orthorhombic Sc2VAsO8 (Amm2), (001) biaxial strain, ε∥ = +2.25%, ε⊥ = 0 | GW (G0W0 from PBEsol) | computed band gap: 5.6 eV